Compound  Space group  Method  Voigt–Reuss–Hill shear modulus [GPa]  VRH Young's modulus [GPa]  Poisson's ratio (Hill)  Polycrystalline longitudinal elastic wave velocity v$_{l}$ [km s⁻¹]  Transverse wave speed c$_{T}$ in a polycrystalline solid [km s⁻¹]  θ$_{D}$ from elastic constants [K]
Pt5 W1  Amm2  PET-OMat-S (machine-learned potential)  72.44  198.3  0.369  4.119  1.878  252.1